DFT results

Q: What does one-shot HSE06 on r2SCAN+rVV10 orbitals and geometries give for a freestanding (010)-oriented ZrO$_2$ thin film 6 cation layers thick, cut from the ferroelectric orthorhombic Pca2_1 phase (polar axis ∥ c, double-sided HCl adsorption at 2 per 27 Å² per face) (remark: not checked against measurements)?
A: The γ$_{surf}$ (mean of both faces, relative to the crystal and free HCl at 0 K) is -0.19 J/m^2, the formation energy relative to monoclinic P21/c bulk and gas-phase HCl at 0 K is 9.8 meV per cation, the bulk energy of the parent phase with respect to monoclinic P21/c bulk is 62.4 meV per cation and the average adsorption energy E$_{ads}$ per HCl molecule, referenced to the clean slab (negative if favourable) is -1.621 eV.

Q: What does LDA on r2SCAN+rVV10 geometries give for a freestanding (011)-oriented HfO$_2$ thin film 8 cation layers thick, cut from the ferroelectric orthorhombic Pca2_1 phase (polar axis: c, biaxial strain: -3%, adsorbates per 35 Å² cell: 1 OH⁻ (positive face) + 1 H⁺ (negative face)) (remark: not checked against measurements; it may have no barrier to the lower form; only metastable)?
A: The γ$_{surf}$ (mean of both faces, relative to the equally strained crystal and free H2O at 0 K) is 1.26 J/m^2, the energy relative to the bulk monoclinic (P21/c) phase without strain and free H2O at 0 K is 432.6 meV per cation and the H$_2$O adsorption energy per pair of charges placed on the faces, relative to the clean slab (negative if exothermic) is -4.972 eV.

Task: estimate the PBEsol on r2SCAN+rVV10 geometries result for a free-standing (-101) slab of monoclinic (P21/c) Hf$_{0.5}$Zr$_{0.5}$O$_2$ with 8 cation layers (ordering: alternating Hf/Zr planes, surface substitution: O → NH, 1 per face per cell, cell area: 35 Å²) (remark: not checked against measurements).
Answer: γ$_{surf}$ (mean of both faces, relative to the crystal and free NH3 and H2O at 0 K) 1.85 J/m^2, ΔE vs. bulk m-phase (P21/c) and free NH$_3$ and H$_2$O at 0 K 506.2 meV per cation and E(products) − E(reactants) per O replaced by NH when the bare slab reacts with NH$_3$ and liberates H$_2$O 0.982 eV